First-principles data

## Cu2O3 (R-3c)
r2SCAN+rVV10 results
E_f: -0.61 eV/atom

## BaZrSi3O9 (P-6c2)
DFT-r2SCAN results
E_f: -3.29 eV/atom

## Ni3B (Pnma)
DFT-r2SCAN results
E_f: -0.24 eV/atom
experimental value: formation enthalpy = -88.9 kJ/mol, or -0.23 eV/atom (orthorhombic, 298 K)

## NaCaBiI6 (P312)
vdW-DF-cx results
E_f: -1.01 eV/atom

## CoGaMn (P3m1)
DFT-r2SCAN results
E_f: -0.19 eV/atom

## KFeTe2 (I-42d)
r2SCAN+rVV10 results
E_f: -0.52 eV/atom

## Gd₃O₆Sc (R3̄)
DFT-PBE results
E_f: -3.49 eV/atom

## LiPH3Cl (P21/m)
r2SCAN+rVV10 results
E_f: -0.70 eV/atom

## Co₃MnSn₂Ti (R3̄m)
DFT-r2SCAN results
E_f: -0.19 eV/atom

## Bi₂Hf₂IrRh (P4̄m2)
r2SCAN+rVV10 results
E_f: -0.72 eV/atom

## MnPd3Ge2 (Pnma)
DFT-r2SCAN results
E_f: -0.47 eV/atom

## CuIO₆Pb (P312)
DFT-r2SCAN results
E_f: -0.66 eV/atom

## Mg₅Mn₂O₈ (Immm)
r2SCAN+U results
E_f: -2.69 eV/atom

## Fe₂O₅Sr₃ (Immm)
DFT-r2SCAN results
E_f: -2.39 eV/atom

## CoCuF₆ (R3̄)
DFT-r2SCAN results
E_f: -1.91 eV/atom

## O₄SrY₂ (Cmcm)
DFT-PBE results
E_f: -3.30 eV/atom

## Ba9Mn2O9 (I4/mmm)
DFT-r2SCAN results
E_f: -2.42 eV/atom

## CrCuSe₂ (R3m)
r2SCAN+rVV10 results
E_f: -0.58 eV/atom

## AgNa₂P (Cmcm)
DFT-r2SCAN results
E_f: -0.43 eV/atom

## cubic double perovskite CaO₆Sr₂W
r2SCANh results
E_f: -2.98 eV/atom

## CeGa (Cmcm)
DFT-PBE results
E_f: -0.47 eV/atom

## Ag₂CsTe₂ (I4/mmm)
r2SCAN+rVV10 results
E_f: -0.51 eV/atom

## BaKSb (P6₃/mmc)
DFT-r2SCAN results
E_f: -1.02 eV/atom

## AgInTe (P4/nmm)
DFT-r2SCAN results
E_f: -0.13 eV/atom

## Ga₂Lu₆Ni (Immm)
DFT-r2SCAN results
E_f: -0.43 eV/atom

## Au₄Cs₄Hg (P3̄m1)
DFT-PBE results
E_f: -0.25 eV/atom

## LuO₂Tl (R3̄m)
HSE06+D3 results
E_f: -2.49 eV/atom

## O₃W (P2₁/m)
r2SCAN+D4 results
E_f: -2.26 eV/atom
experimental value: O3W (P21/c): formation enthalpy = -201.45 kcal/mol (298 K, yellow form)

## CrF₄HgRb₂ (I4/mmm)
r2SCAN+U results
E_f: -2.46 eV/atom

## FeK₃O₄ (Fmm2)
DFT-r2SCAN results
E_f: -1.58 eV/atom

## HgNd₂O₄ (C2/m)
r2SCAN+rVV10 results
E_f: -2.82 eV/atom

## ThUCoRu5 (P4/mmm)
DFT-PBE results
E_f: -0.17 eV/atom